DFT results

Ta4Cr, (100) film, about 7 Å thick ({210} on the underlying cubic axes), with Hf for the outermost Ta by SCAN+rVV10 => theoretical band gap 0.00 eV
K$_{2}$NaCrH$_{6}$(110) slab (#225), 8.5 Å thin film by PBEsol+DMFT => theoretical band gap 2.65 eV